Simulation summary

r2SCAN + T-matrix and Boltzmann transport predicts that K_{Si} in beta-Si3N4 (orientationally averaged, 1×10²⁰ cm⁻³ defects in the -3 charge state, K displaced on relaxation into an interstitial–vacancy-like pair, without phonon–carrier scattering) (remark: this method missed its lab check on dopants that give free carriers; the defect's scattering is probably a little low; this method makes the pure crystal's conductivity far too high; rough, as a distortion around the defect is nearly unstable) has a defect contribution to the thermal resistivity at 300 K of 8.0 m K/kW.